Calculated properties

At the scalar-relativistic LDA level, an isolated system of one neutral vanadium atom and one neutral indium atom (most stable electronic state found, E = 0 for the dissociated atoms) (remark: not checked against measurements) shows a two-body interaction energy at 0.25 Å separation of 11438.8 eV, a two-body interaction energy at 0.3 Å separation of 7379.8 eV, a two-body interaction energy at 0.35 Å separation of 4965.2 eV, a two-body interaction energy at 0.4 Å separation of 3469.9 eV, a two-body interaction energy at 0.45 Å separation of 2503.7 eV and a two-body interaction energy at 0.5 Å separation of 1857.9 eV.
At the scalar-relativistic MP2 level, an isolated system of one neutral titanium atom and one neutral tungsten atom (most stable electronic state found, E = 0 for the dissociated atoms) (remark: not checked against measurements; lacks spin-orbit coupling, which matters here) shows a two-body interaction energy at 1 Å separation of 120.4 eV and a two-body interaction energy at 1.1 Å separation of 69.64 eV.
According to scalar-relativistic ωB97M-V, an isolated system of one neutral lithium atom and one neutral zirconium atom (most stable electronic state found, E = 0 for the dissociated atoms) (remark: not checked against measurements) has a two-body interaction energy at 0.8 Å separation of 70.25 eV, a two-body interaction energy at 0.9 Å separation of 45.95 eV, a two-body interaction energy at 1 Å separation of 30.02 eV, a two-body interaction energy at 1.1 Å separation of 19.54 eV, a two-body interaction energy at 1.2 Å separation of 12.74 eV and a two-body interaction energy at 1.3 Å separation of 8.391 eV.
According to scalar-relativistic LDA, an isolated pair of neutral C and Sb atoms (lowest electronic state found, relative to the separate atoms) (remark: not checked against measurements) has a two-body interaction energy at 0.5 Å separation of 656.6 eV, a two-body interaction energy at 0.6 Å separation of 371.1 eV, a two-body interaction energy at 0.7 Å separation of 217.8 eV, a two-body interaction energy at 0.8 Å separation of 132.9 eV, a two-body interaction energy at 0.9 Å separation of 83.46 eV and a two-body interaction energy at 1 Å separation of 52.43 eV.
According to scalar-relativistic LDA, an isolated pair of neutral Si and Ar atoms (lowest electronic state found, relative to the separate atoms) (remark: not checked against measurements) has a two-body interaction energy at 0.15 Å separation of 9107.4 eV, a two-body interaction energy at 0.2 Å separation of 5252.1 eV, a two-body interaction energy at 0.25 Å separation of 3299.6 eV, a two-body interaction energy at 0.3 Å separation of 2237.0 eV, a two-body interaction energy at 0.35 Å separation of 1621.0 eV and a two-body interaction energy at 0.4 Å separation of 1184.4 eV.
At the scalar-relativistic Hartree-Fock level, an isolated system of one neutral boron atom and one neutral indium atom (most stable electronic state found, E = 0 for the dissociated atoms) (remark: not checked against measurements) shows a two-body interaction energy at 1.5 Å separation of 6.148 eV, a two-body interaction energy at 1.6 Å separation of 3.621 eV, a two-body interaction energy at 1.8 Å separation of 0.747 eV and a two-body interaction energy at 2 Å separation of -0.380 eV.
At the scalar-relativistic MP2 level, an isolated system of one neutral oxygen atom and one neutral magnesium atom (most stable electronic state found, E = 0 for the dissociated atoms) (remark: not checked against measurements; less sure, as one determinant describes the pair poorly) shows a two-body interaction energy at 1.4 Å separation of 0.575 eV and a two-body interaction energy at 1.5 Å separation of -0.919 eV.
According to scalar-relativistic ωB97M-V, an isolated pair of neutral K and Ru atoms (lowest electronic state found, relative to the separate atoms) (remark: not checked against measurements) has a two-body interaction energy at 0.6 Å separation of 856.8 eV, a two-body interaction energy at 0.7 Å separation of 515.6 eV, a two-body interaction energy at 0.8 Å separation of 305.5 eV, a two-body interaction energy at 0.9 Å separation of 183.4 eV, a two-body interaction energy at 1 Å separation of 113.8 eV and a two-body interaction energy at 1.1 Å separation of 72.88 eV.
At the scalar-relativistic LDA level, an isolated pair of neutral Cr and Ru atoms (lowest electronic state found, relative to the separate atoms) (remark: not checked against measurements) shows a two-body interaction energy at 0.6 Å separation of 963.6 eV, a two-body interaction energy at 0.7 Å separation of 523.9 eV, a two-body interaction energy at 0.8 Å separation of 289.8 eV, a two-body interaction energy at 0.9 Å separation of 165.2 eV, a two-body interaction energy at 1 Å separation of 95.24 eV and a two-body interaction energy at 1.1 Å separation of 53.92 eV.
At the scalar-relativistic r2SCAN level, an isolated system of one neutral zinc atom and one neutral xenon atom (most stable electronic state found, E = 0 for the dissociated atoms) (remark: not checked against measurements) shows a two-body interaction energy at 0.7 Å separation of 767.8 eV, a two-body interaction energy at 0.8 Å separation of 466.0 eV, a two-body interaction energy at 0.9 Å separation of 284.5 eV, a two-body interaction energy at 1 Å separation of 177.2 eV, a two-body interaction energy at 1.1 Å separation of 113.8 eV and a two-body interaction energy at 1.2 Å separation of 75.27 eV.
At the scalar-relativistic PBE0 level, an isolated system of one neutral calcium atom and one neutral silver atom (most stable electronic state found, E = 0 for the dissociated atoms) (remark: not checked against measurements) shows a two-body interaction energy at 1.2 Å separation of 53.99 eV, a two-body interaction energy at 1.3 Å separation of 35.70 eV, a two-body interaction energy at 1.4 Å separation of 23.68 eV, a two-body interaction energy at 1.5 Å separation of 15.74 eV, a two-body interaction energy at 1.6 Å separation of 10.39 eV and a two-body interaction energy at 1.8 Å separation of 4.379 eV.
According to scalar-relativistic Hartree-Fock, an isolated system of one neutral nitrogen atom and one neutral bismuth atom (most stable electronic state found, E = 0 for the dissociated atoms) (remark: not checked against measurements) has a two-body interaction energy at 0.2 Å separation of 9180.5 eV, a two-body interaction energy at 0.25 Å separation of 5735.1 eV, a two-body interaction energy at 0.3 Å separation of 3736.8 eV, a two-body interaction energy at 0.35 Å separation of 2531.7 eV, a two-body interaction energy at 0.4 Å separation of 1783.5 eV and a two-body interaction energy at 0.45 Å separation of 1293.8 eV.
At the scalar-relativistic ωB97M-V level, an isolated pair of neutral Nb and Ta atoms (lowest electronic state found, relative to the separate atoms) (remark: not checked against measurements; lacks spin-orbit coupling, which matters here) shows a two-body interaction energy at 1.8 Å separation of -0.572 eV and a two-body interaction energy at 2 Å separation of -2.687 eV.
According to scalar-relativistic ωB97M-V, an isolated system of one neutral yttrium atom and one neutral niobium atom (most stable electronic state found, E = 0 for the dissociated atoms) (remark: not checked against measurements) has a two-body interaction energy at 0.3 Å separation of 9821.1 eV, a two-body interaction energy at 0.4 Å separation of 4667.3 eV, a two-body interaction energy at 0.45 Å separation of 3343.0 eV, a two-body interaction energy at 0.5 Å separation of 2384.8 eV, a two-body interaction energy at 0.6 Å separation of 1312.3 eV and a two-body interaction energy at 0.7 Å separation of 787.4 eV.
At the scalar-relativistic MP2 level, an isolated system of one neutral helium atom and one neutral chromium atom (most stable electronic state found, E = 0 for the dissociated atoms) (remark: not checked against measurements) shows a two-body interaction energy at 0.07 Å separation of 6129.5 eV, a two-body interaction energy at 0.1 Å separation of 3633.9 eV, a two-body interaction energy at 0.125 Å separation of 2567.1 eV, a two-body interaction energy at 0.15 Å separation of 1909.2 eV, a two-body interaction energy at 0.2 Å separation of 1154.6 eV and a two-body interaction energy at 0.25 Å separation of 741.6 eV.
According to scalar-relativistic Hartree-Fock, an isolated system of one neutral beryllium atom and one neutral osmium atom (most stable electronic state found, E = 0 for the dissociated atoms) (remark: not checked against measurements; lacks spin-orbit coupling, which matters here) has a two-body interaction energy at 0.7 Å separation of 162.1 eV, a two-body interaction energy at 0.8 Å separation of 97.99 eV, a two-body interaction energy at 0.9 Å separation of 60.43 eV, a two-body interaction energy at 1 Å separation of 37.98 eV, a two-body interaction energy at 1.1 Å separation of 24.30 eV and a two-body interaction energy at 1.2 Å separation of 15.90 eV.
According to scalar-relativistic LDA, an isolated system of one neutral lithium atom and one neutral gallium atom (most stable electronic state found, E = 0 for the dissociated atoms) (remark: not checked against measurements) has a two-body interaction energy at 0.3 Å separation of 769.6 eV, a two-body interaction energy at 0.35 Å separation of 529.7 eV, a two-body interaction energy at 0.4 Å separation of 381.2 eV, a two-body interaction energy at 0.45 Å separation of 283.1 eV, a two-body interaction energy at 0.5 Å separation of 214.1 eV and a two-body interaction energy at 0.6 Å separation of 124.9 eV.
At the scalar-relativistic LDA level, an isolated system of one neutral palladium atom and one neutral tungsten atom (most stable electronic state found, E = 0 for the dissociated atoms) (remark: not checked against measurements; lacks spin-orbit coupling, which matters here) shows a two-body interaction energy at 1.1 Å separation of 141.3 eV, a two-body interaction energy at 1.2 Å separation of 85.70 eV, a two-body interaction energy at 1.3 Å separation of 51.41 eV, a two-body interaction energy at 1.4 Å separation of 30.00 eV, a two-body interaction energy at 1.5 Å separation of 16.78 eV and a two-body interaction energy at 1.6 Å separation of 8.689 eV.
According to scalar-relativistic MP2, an isolated pair of neutral He and Cd atoms (lowest electronic state found, relative to the separate atoms) (remark: not checked against measurements) has a two-body interaction energy at 0.7 Å separation of 78.70 eV, a two-body interaction energy at 0.8 Å separation of 50.63 eV, a two-body interaction energy at 0.9 Å separation of 33.10 eV, a two-body interaction energy at 1 Å separation of 21.87 eV, a two-body interaction energy at 1.1 Å separation of 14.64 eV and a two-body interaction energy at 1.2 Å separation of 9.976 eV.
According to scalar-relativistic PBE0, an isolated system of one neutral boron atom and one neutral palladium atom (most stable electronic state found, E = 0 for the dissociated atoms) (remark: not checked against measurements) has a two-body interaction energy at 0.4 Å separation of 901.3 eV, a two-body interaction energy at 0.45 Å separation of 652.9 eV, a two-body interaction energy at 0.5 Å separation of 485.6 eV, a two-body interaction energy at 0.6 Å separation of 281.6 eV, a two-body interaction energy at 0.7 Å separation of 163.9 eV and a two-body interaction energy at 0.8 Å separation of 92.19 eV.
According to scalar-relativistic ωB97M-V, an isolated system of one neutral argon atom and one neutral iodine atom (most stable electronic state found, E = 0 for the dissociated atoms) (remark: not checked against measurements) has a two-body interaction energy at 2 Å separation of 5.715 eV, a two-body interaction energy at 2.2 Å separation of 2.921 eV, a two-body interaction energy at 2.4 Å separation of 1.450 eV, a two-body interaction energy at 2.6 Å separation of 0.689 eV, a two-body interaction energy at 2.8 Å separation of 0.302 eV and a two-body interaction energy at 3 Å separation of 0.112 eV.
At the scalar-relativistic Hartree-Fock level, an isolated system of one neutral technetium atom and one neutral tantalum atom (most stable electronic state found, E = 0 for the dissociated atoms) (remark: not checked against measurements; lacks spin-orbit coupling, which matters here) shows a two-body interaction energy at 1.1 Å separation of 129.7 eV, a two-body interaction energy at 1.2 Å separation of 77.90 eV, a two-body interaction energy at 1.3 Å separation of 46.50 eV, a two-body interaction energy at 1.4 Å separation of 27.49 eV, a two-body interaction energy at 1.5 Å separation of 16.25 eV and a two-body interaction energy at 1.6 Å separation of 9.769 eV.
At the scalar-relativistic ωB97M-V level, an isolated pair of neutral Cl and Ar atoms (lowest electronic state found, relative to the separate atoms) (remark: not checked against measurements) shows a two-body interaction energy at 1 Å separation of 86.70 eV, a two-body interaction energy at 1.1 Å separation of 56.10 eV, a two-body interaction energy at 1.2 Å separation of 37.15 eV, a two-body interaction energy at 1.3 Å separation of 25.47 eV, a two-body interaction energy at 1.4 Å separation of 18.27 eV and a two-body interaction energy at 1.5 Å separation of 13.26 eV.
According to scalar-relativistic r2SCAN, an isolated pair of neutral Si and Cl atoms (lowest electronic state found, relative to the separate atoms) (remark: not checked against measurements) has a two-body interaction energy at 0.4 Å separation of 1150.0 eV, a two-body interaction energy at 0.45 Å separation of 835.3 eV, a two-body interaction energy at 0.5 Å separation of 617.0 eV, a two-body interaction energy at 0.6 Å separation of 358.3 eV, a two-body interaction energy at 0.7 Å separation of 224.4 eV and a two-body interaction energy at 0.8 Å separation of 148.9 eV.